bare TiN(100), reaction Mo(cht)(CO)3 → C10H7MoO3* + H* (by C-H scission, on the surface's metal atoms; Mo(cht)(CO)3 = tricarbonyl(cycloheptatriene)molybdenum) at a full inhibitor layer of pyridine (bound by pyridine → C5H4N* + ½ H2; 4.5 per nm²), 1.78 nm² cell
functional: optB88-vdW//r²SCAN+rVV10
remark: not checked against measurements; other bonds change too
reaction energy (from the separated reactants to the adsorbed products): 0.92 eV

amorphous SiO2 film surface with an areal OH density of 4.1/nm², reaction O-H* + Mn(iPr-amd)2 → O-Mn(iPr-amd)* + HiPr-amd (Mn(iPr-amd)2 = bis(N,N'-diisopropylacetamidinato)manganese) at a full inhibitor layer of (dimethylamino)trimethylsilane (bound by SiMe3(NMe2) + H* → SiC3H9* + C2H7N; 2.8 per nm²), 1.45 nm² cell
functional: r²SCAN+rVV10
remark: not checked against measurements; one patch of a glass that a learned potential made; the slab has a lower form
reaction energy (from the separated reactants to the adsorbed products): 1.10 eV
reaction energy (from the separated reactants to the separated products): 0.37 eV

amorphous HfO2 film surface with an areal OH density of 6.7/nm², reaction O-H* + HfCl4 → O-HfCl3* + HCl at a full inhibitor layer of pinacolborane (bound by HBpin + H* → BC6H12O2* + H2; 3.3 per nm²), less one molecule per cell,, 1.19 nm² cell
functional: ωB97M-V//r²SCAN+rVV10
remark: not checked against measurements; one patch of a glass that a learned potential made
reaction energy (from the separated reactants to the adsorbed products): -1.13 eV
reaction energy (from the separated reactants to the separated products): -0.76 eV

(110)-oriented W with a (2×1) superstructure of O in threefold hollows (one O per two surface W atoms), reaction RuCp2 → C10H9Ru* + H* (by C-H scission, on the surface's metal atoms; RuCp2 = bis(cyclopentadienyl)ruthenium), 1.13 nm² cell
functional: RPBE//r²SCAN+rVV10
remark: not checked against measurements
reaction energy (from the separated reactants to the adsorbed products): 0.84 eV